Formula & Case & Theory & Distance from H to Zn (the 2 nearest Zn among the neighbors of H and of its starting site) [Å] & Stretching force constant between H and Zn (the 2 nearest Zn among the neighbors of H and of its starting site) [eV/Å²] & Distance from H to Zn (the 3rd to 4th nearest Zn among the neighbors of H and of its starting site) [Å] & Stretching force constant between H and Zn (the 3rd to 4th nearest Zn among the neighbors of H and of its starting site) [eV/Å²] \\
\hline
cubic ZnSe & hydrogen atom occupying a selenium lattice site (HSe), q = +1, H displaced from the lattice site after relaxation & r²SCAN & 1.78 & 1.8 & 3.60 & -0.1 \\